Computed values

crystal & symmetry & system & theory & result \\
\hline
Co2ZrSnH6 & Amm2, orthorhombic & ferromagnetic & PBE & density of states within about 0.2 eV of the Fermi energy 0.464 states/eV per atom; spin polarisation of the electronic states near the Fermi level -3.95 % \\
Sr3Sn2O7 & I4/mmm & - & PBE & electron effective mass m* 0.32 m0 \\
NaBaF3 & Pm-3m, cubic & - & r2SCAN & mean atomic volume 15.0 Å³/atom \\
WMoAl10 & P312 & - & RPBE+SOC & density of states within about 0.4 eV of the Fermi energy 0.200 states/eV per atom \\